First-principles data

alpha-OSn, Bi replacing Sn, 1 in 16 by r²SCAN+D3(BJ) → substitution energy 1.50 eV
AlN4Sc3 (space group I4/mmm, No. 139), Zr replacing Sc (site 2 of 2), 1 in 12 by revTPSS (remark: doubtful: it includes the strain energy of another functional's geometry) → substitution energy 0.09 eV